DFT results

Pb2SbAs3O12 (P312) was studied in HSE06 (remark: doubtful: it includes the strain energy of another functional's geometry), where its energy relative to the composition-weighted average of PbAs₂O₆ and PbSb₂O₆ in their P3̄1m forms equals 19.56 meV atom⁻¹.